Within HSE, HfPtSe2Te2 (P-3m1) is found to have a density of states within about 0.2 eV of the Fermi level of 0.123 states/eV per atom.
IrTi₄Zr (No. 12) (+1.5% biaxial strain in the (001) plane) was studied in GGA-PBEsol, where its density of states within about 0.2 eV of the Fermi level equals 1.215 states/eV per atom, its energy relative to the unstrained cell equals 4.638 meV/atom and its mean in-plane stress, positive in tension equals 3.349 GPa.
Within r²SCAN, LaSc2Si4 (Immm) (-0.5% biaxial strain in the (001) plane) is found to have a density of states within about 0.2 eV of the Fermi level of 0.411 states/eV per atom, an energy relative to the unstrained cell of 0.718 meV/atom and a mean in-plane stress, positive in tension of -1.140 GPa.
RhIrMoTa (No. 47) was studied in HSE, where its density of states within about 0.2 eV of the Fermi level equals 0.615 states/eV per atom, its shear modulus (Hill average) equals 134.9 GPa, its Young's modulus (Hill average) equals 352.4 GPa, its Poisson's ratio (Hill average) equals 0.306, its longitudinal speed of sound in a polycrystal equals 5.520 km/s and its transverse speed of sound in a polycrystal equals 2.916 km/s.
Within r²SCAN, Ni₄Co₅Ir (No. 156) (at 7.5 GPa) is found to have a density of states within about 0.2 eV of the Fermi level of 0.829 states/eV per atom, a spin polarisation near the Fermi level of -57.06 % and a largest spin moment on one atom of 1.938 μB.
IrTiY₂Si₂ (No. 115) (on the lattice of Y2TiCoSi2) was studied in r²SCAN, where its density of states within about 0.2 eV of the Fermi level equals 1.075 states/eV per atom.
Within GGA-PBEsol, Cu₂MgGeTe₄ (No. 38) is found to have a density of states within about 0.2 eV of the Fermi level of 0.357 states/eV per atom.
Ni3Sn-type InNi₃ (at 12 GPa) was studied in HSE, where its density of states within about 0.2 eV of the Fermi level equals 0.372 states/eV per atom, its spin polarisation near the Fermi level equals -28.18 % and its largest spin moment on one atom equals 0.621 μB.
Within AM05+U+SOC, Sn2HgSeTe2 (I4/mmm) is found to have a density of states within about 0.2 eV of the Fermi level of 0.305 states/eV per atom.
Ni₄PdPtRu₂ (No. 25) was studied in WC, where its density of states within about 0.2 eV of the Fermi level equals 1.721 states/eV per atom.
Sc2RuPd (Fm-3m) was studied in vdW-DF-C09, where its density of states within about 0.2 eV of the Fermi level equals 0.368 states/eV per atom, its mean Fermi velocity equals 4.807 10⁵ m/s, its shear modulus (Hill average) equals 56.33 GPa, its Young's modulus (Hill average) equals 149.6 GPa, its elastic constant C11 equals 218.0 GPa and its elastic constant C12 equals 107.8 GPa.
YB₂C (No. 51) was studied in GGA-PBEsol, where its density of states within about 0.2 eV of the Fermi level equals 0.243 states/eV per atom.